Simulation summary

We ran DFT (PBEsol) on Cs2HfCl4Br2 [C2/m] ((100) in-plane biaxial strain of +2%) and found that its static permittivity is 8.
We ran DFT (PBEsol) on Cu2ZnSiS4 [Pmn21] (+2.25% uniaxial strain along [001], other dimensions held) (remark: doubtful) and found that its static permittivity is 10.
We ran DFT (PBEsol) on NaO2Cl [C2/c] and found that its static permittivity is 5.
We ran DFT (PBEsol) on ZnTe [Pnma] (remark: doubtful: the cell may not be fully relaxed) and found that its static permittivity is 10. Measurements on ZnTe (cubic, F-43m) find a static permittivity of 10.4 (300 K).